DFT results

hexagonal GaN, P–vacancy complex (P_N–V_N), charge 0, spin 1/2, about Cs symmetry, nucleus: Ga with 3 N at 1.94 to 1.99 Å, with the most spin, mean of 2 alike
functional: PBEsol on HSE06 geometries
remark: the isotropic part lacks core polarization
isotropic hf interaction constant a of ⁶⁹Ga: 727 MHz
b(⁶⁹Ga) (axial hf term, A∥ = a + 2b): 31.6 MHz